Computed values

We ran PBEsol+DMFT on Ti3AlN (No. 221) (+3.6% [001] uniaxial strain, lateral dimensions fixed) and found that its largest long-lived d-shell local moment in the paramagnetic state is 0.219 μ_B, its maximum instantaneous local moment of a d shell is 1.621 μ_B and its mass enhancement factor is 1.280.
When La2C2N4O (No. 15) is calculated with HSE, the computed direct gap Eg,dir is 4.792 eV.
We ran GGA-PBEsol on Ti6N6TeS2 (No. 162) and found that its elastic stiffness coefficient c33 is 245.3 GPa, its elastic stiffness coefficient c44 is 76.11 GPa, its νH is 0.316, its polycrystalline P-wave velocity is 7.168 km s⁻¹, its transverse sound velocity vt of the polycrystalline aggregate is 3.721 km s⁻¹ and its elastic Debye temperature θD is 533.2 K.
We ran PET-OMat-S (machine-learned potential) on VSn4 (No. 121) (+1% [100] uniaxial strain) and found that its average volume per atom is 24.9 Å^3/atom.
We ran r²SCAN on TaMoCo5Pt (No. 123) and found that its average volume per atom is 12.2 Å^3/atom.
When CoNi2Zn (P4/mmm) is calculated with GGA-PBEsol, the bulk modulus B0 is 196 GPa.
We ran r²SCAN on Mo4CrMn3 (No. 123) (under biaxial strain of +3% in the (001) plane, other dimensions fixed) (remark: doubtful) and found that its DOS near EF (about ±0.2 eV) is 0.915 states/eV per atom, its spin polarization ratio near the Fermi energy is 37.17 %, its largest atomic spin magnetic moment is 3.078 μ_B, its energy relative to the unstrained structure is 26.80 meV/atom and its half-trace of the in-plane stress tensor (compression negative) is 9.621 GPa.
When MgV3N (No. 221) (keeping the MgTi3N lattice) is calculated with TPSS, the magnetic moment is 0.47 μB per atom.
We ran optB88-vdW on HfCuGa2 (Cmcm) (at 2 GPa) and found that its computed energy band gap is 0.00 eV.
When BaAg2SnSe3Te (No. 1) is calculated with HSE, the average volume per atom is 30.3 Å^3/atom.
When Ti2ZrSiGe5 (No. 5) is calculated with optB88-vdW, the DOS near EF (about ±0.2 eV) is 0.472 states/eV per atom.
We ran MACE-MPA-0 (machine-learned potential) on RbFeGaF6 (No. 149) (shear strain of +1.2% between the [0001] and [1-100] directions) and found that its energy relative to the unstrained structure is 0.090 meV/atom and its shear component of the stress tensor is 0.136 GPa.